First-principles data

* Ba2InO3Cl [P4/nmm], (100) surface, 8.4 Å film: DFT-HSE06 calculated band-gap energy 2.82 eV
* CrRhTi2 (110) surface [P4/mmm], 4.2 Å thin film: HSE12 calculated band-gap energy 0.00 eV